r²SCAN predicts that the (0 0 1) face of hafnium nickel phosphide HfNi4P2 (P42/mnm) (5.3 Å slab) has a vacuum work function of 4.5 eV. r²SCAN predicts that the (11-20) face of Co-Pt-Ni compound CoPt2Ni (R-3m) (8.0 Å slab) has a vacuum work function of 4.7 eV. HSE predicts that the (11-20) face of titanium rhodium nickel antimonide Ti2RhNiSb2 (R3m) (6.3 Å slab) has a vacuum work function of 4.1 eV. vdW-DF-C09 predicts that the (100) surface of Cu2GeSeTe2 (Imm2) (6.4 Å film) has a vacuum work function of 4.8 eV. r²SCAN+rVV10 gives the (11-20) face of gold tin antimonide AuSn2Sb (R3m) (4.1 Å slab) a vacuum work function of 4.8 eV. HSE predicts that a (001) film of Au-Cu compound Au2Cu3 (thickness ≈ 15 Å, Ag substituted for the outermost Au) has a vacuum work function of 4.1 eV. mBEEF gives the (11-20) face of Ba-La-Co compound BaLa2Co (P-3m1) (8.1 Å slab) a vacuum work function of 2.6 eV. r²SCAN predicts that the (0 0 1) face of tantalum molybdenum oxide Ta2MoO6 (P42/mnm) (12.8 Å slab) has a vacuum work function of 3.7 eV.